DFT results

HISS predicts that a Cu-on-Al substitution in sapphire (aluminum(III) oxide) (overall spin moment 1 μB when the defect charge is +1, 2 μB when it is 0) (remark: this method missed its lab check) has a trap level Et − Ev (+/0) of 0.50 eV and a trap depth Ec − Et (+/0) of 8.95 eV.